DFT results

Cu grain-boundary diffusion in fcc Ir along the Σ5 (210)[001] symmetric tilt boundary by GGA-PBEsol (remark: the same calculation in r2SCAN missed its lab check) => activation energy Q for diffusion parallel to [001], incl. any defect formation 2.21 eV, activation energy Q for diffusion parallel to [1-20], incl. any defect formation 2.92 eV, minimum activation energy over directions, referenced to bulk diffusion -2.16 eV, difference between grain-boundary and bulk activation energies plus segregation energy (lowest-barrier direction) -2.36 eV
near-interface V_O for SiO2 on the polar c-plane faces of 4H-SiC, 1.2 Å into the amorphous SiO2 from interface 2, the C face, (000-1), of 4H-SiC against SiO2, total charge 0, reaction: Si-Si + H2O → Si-OH + H-Si by HISS (remark: one path at one site in one model; not checked against measurements) => reaction energy, ΔE -2.53 eV